According to DFT-r2SCAN, Y2ScInAlN5 (space group Imm2, No. 44) has a mean electron mass of 0.37 electron masses.
According to DFT-r2SCAN, Al2InGaO6 (space group R3, No. 146) has a mean electron mass of 0.33 electron masses.
According to WC, SiGe5N8 (space group I-4) has a mean electron mass of 0.26 electron masses.
According to PBE+D3(BJ), a two-dimensional structure of In3GaTe4 (space group Pm, No. 6) (1L) has a mean electron mass of 0.19 electron masses.
According to DFT-PBE, MgCdS2 (space group P4/mmm) (remark: doubtful: the gap is so narrow that the bands may be inverted) has a mean electron mass of 0.21 electron masses.
According to DFT-PBEsol, Cs2Pb2Sn2O7 (space group P-3) has a mean electron mass of 1.02 electron masses.
At the optB88-vdW level, a two-dimensional structure of 24H-CdI2 (3-layer-thick film) shows a mean electron mass of 0.59 electron masses.
At the DFT (LDA) level, InGaAlN3 (space group P21, No. 4) shows a mean electron mass of 0.20 electron masses.
At the PBE+D3(BJ) level, In4Ga2Se3S3 (space group Cm, No. 8) shows a mean electron mass of 0.24 electron masses.
At the PBE+D3(BJ) level, a two-dimensional structure of ZrGeTe4 (space group Cmc21, No. 36) (1L) shows a mean electron mass of 0.44 electron masses.
According to PBE+D3(BJ), a two-dimensional structure of InGaSeTe (space group Cm, No. 8) (2-layer-thick film) has a mean electron mass of 0.17 electron masses.
According to DFT (LDA), Si2COS (space group Cc, No. 9) (remark: doubtful) has a mean electron mass of 0.62 electron masses.
At the AM05 level, K2ReICl5 (space group I4mm, No. 107) (remark: doubtful) shows a mean electron mass of 1.55 electron masses.
According to PBE+D3(BJ), MgCdI4 (space group C2/m, No. 12) has a mean electron mass of 0.49 electron masses.
According to r2SCAN+rVV10, a two-dimensional structure of Sn2SSe (space group Amm2, No. 38) (2-layer-thick film) (remark: doubtful) has a mean electron mass of 1.01 electron masses.
According to mBJ, CaPbHfTiO6 (space group Pm, No. 6) (remark: doubtful) has a mean electron mass of 1.51 electron masses.